One impact of a neutral 25 eV F atom on Cl-terminated Si(100)-(2×1) (one Cl per dimer atom) (at normal incidence onto a 0 K slab, aimed 0.1 Å from the highest Si, flight line 0.75 Å from Cl (1.9 Å above the top) and 0.10 Å from Si (at the top), depth below the top host atom, heights above it negative) was studied in r2SCAN molecular dynamics (remark: one trajectory, not a mean), where its potential energy change at 0.6 fs equals -0.37 eV, its potential energy change at 4.5 fs equals -0.43 eV, its potential energy change at 8.4 fs equals -0.33 eV, its potential energy change at 12.4 fs equals 2.29 eV, its potential energy change at 16.3 fs equals 9.50 eV and its potential energy change at 17.1 fs equals 8.72 eV.